Simulation summary

Q: What does SOGGA give for a sheet of Mn2SSe2 (two layers, parallel, Se over Se)?
A: The work function φ is 5.3 eV.

Q: What does r²SCAN+rVV10 give for a 2D form of Mn₂Ga₂Se₅ (bilayer, parallel stacking, Se over Se)?
A: The work function φ is 4.1 eV.

Q: What does rev-vdW-DF2 give for a sheet of SnGeTe2 (two layers, parallel, Sn over Te) (remark: doubtful)?
A: The work function φ is 5.0 eV.